[r2SCAN] Y4Pd2Cu (space group R-3m): bulk modulus B_0 = 73 GPa